Calculated properties

Si grain-boundary diffusion in the (11-24)[1-100] symmetric tilt GB of HCP Ru was studied in DFT-PBEsol (remark: the same calculation in r2SCAN missed its lab check), where its [1-100] diffusion activation energy, migration plus any defect formation equals 2.69 eV, its [22-4-3] diffusion activation energy, migration plus any defect formation equals 2.25 eV, its activation energy in the easiest direction minus the bulk value equals -2.37 eV and its activation energy in the easiest direction minus the bulk value, plus the segregation energy equals -3.54 eV.

F diffusing along a symmetric Σ5 (310)[001] tilt boundary in BCC tungsten was studied in DFT (r2SCAN) (remark: this method missed its lab check), where its [001] diffusion activation energy, migration plus any defect formation equals 0.60 eV, its [1-30] diffusion activation energy, migration plus any defect formation equals 1.50 eV, its activation energy in the easiest direction minus the bulk value equals -0.35 eV and its activation energy in the easiest direction minus the bulk value, plus the segregation energy equals -3.26 eV.

Nb diffusion along the Σ13 (431)[-111] STGB in bcc Mo was studied in DFT (r2SCAN) (remark: this method missed its lab check), where its [-111] diffusion activation energy, migration plus any defect formation equals 3.29 eV, its [2-57] diffusion activation energy, migration plus any defect formation equals 3.56 eV, its activation energy in the easiest direction minus the bulk value equals -1.15 eV and its activation energy in the easiest direction minus the bulk value, plus the segregation energy equals -1.45 eV.

Within DFT (r2SCAN), grain boundary diffusion of Cl along the Σ3(112)[1-10] symmetric tilt boundary of fcc Cu (remark: this method missed its lab check) is found to have a [11-1] diffusion activation energy, migration plus any defect formation of 1.32 eV.